Calculated properties

Calculations on TaTe4Zr (space group #10) with LDA yield a density of states N(E) averaged over approximately EF ± 0.4 eV of 0.515 states/eV per atom.

With PBEsol, we obtain for PdSeTe (space group #156) a density of states N(E) averaged over approximately EF ± 0.4 eV of 0.414 states/eV per atom.

Calculations on tungsten substituting for zirconium (W_Zr) in Si4Ti3Zr (space group #6) (1 in 4) with vdW-DF-cx yield a density of states N(E) averaged over approximately EF ± 0.4 eV of 0.398 states/eV per atom.

With PBE, we obtain for RuRh3 (space group Pm-3m) a density of states N(E) averaged over approximately EF ± 0.4 eV of 1.297 states/eV per atom, a polycrystalline shear modulus in the Voigt-Reuss-Hill approximation of 170.3 GPa, an E_VRH of 423.3 GPa, a mixing enthalpy (reference states: Ru and Rh, both in space group Fm-3m) of 4.627 meV/atom, a Voigt-Reuss-Hill Poisson ratio ν_VRH of 0.243 and a longitudinal sound velocity vl (polycrystalline) of 6.452 km/s.

Calculations on a neutral selenium antisite on the tellurium site (Se_Te) (next to 2 Cd and 4 Mg) in Cd2Mg2SeTe3 (space group #47) (32-atom cell) with r2SCAN+D3(BJ)-ATM yield a density of states N(E) averaged over approximately EF ± 0.4 eV of 0.094 states/eV per atom.

With PBE, we obtain for carbon substituting for nitrogen (C_N) in δ′-NTi2 (1 in 10) a density of states N(E) averaged over approximately EF ± 0.4 eV of 0.507 states/eV per atom.

Calculations on AlRu2Ti (space group #123) with PW91 yield a density of states N(E) averaged over approximately EF ± 0.4 eV of 0.541 states/eV per atom.

Calculations on platinum substituting for palladium (Pt_Pd) in Ge2Pd2Sr (space group #139) (1 in 10) with r2SCAN yield a density of states N(E) averaged over approximately EF ± 0.4 eV of 0.509 states/eV per atom.

Calculations on Ba4BiSb (space group I4mm) with LDA yield a density of states N(E) averaged over approximately EF ± 0.4 eV of 0.654 states/eV per atom.

Calculations on Sn4S6TeSe (space group Pm) with LDA yield a density of states N(E) averaged over approximately EF ± 0.4 eV of 0.135 states/eV per atom and a ΔH_mix relative to Sn2S3Se (Pmc21) and Sn2S3Te (Pmc21) of 0.864 meV/atom.

Calculations on N8Ti7W (space group #164) with PBEsol yield a density of states N(E) averaged over approximately EF ± 0.4 eV of 0.536 states/eV per atom.

With PBE, we obtain for HfN3Ti2 (space group #139) a density of states N(E) averaged over approximately EF ± 0.4 eV of 0.380 states/eV per atom.

With PBE+D3(BJ), we obtain for HfTaTe8VZr (space group #10) a density of states N(E) averaged over approximately EF ± 0.4 eV of 0.482 states/eV per atom, a degree of spin polarisation around EF of 21.99 % and a maximum local spin moment of 1.569 μB.

Calculations on tantalum substituting for niobium (Ta_Nb) in NNb (space group #38) (under -1.2% of biaxial strain in the (10-10) plane, 25% Ta) with PBE yield a density of states N(E) averaged over approximately EF ± 0.4 eV of 0.115 states/eV per atom.

With r2SCAN, we obtain for a neutral vacant zirconium site (Va_Zr) in Pt3Si4Zr (space group #6) (32-atom cell) a density of states N(E) averaged over approximately EF ± 0.4 eV of 0.390 states/eV per atom.

With PBE+D3(BJ), we obtain for MoS4Ta (space group #6) (remark: doubtful) a density of states N(E) averaged over approximately EF ± 0.4 eV of 0.418 states/eV per atom.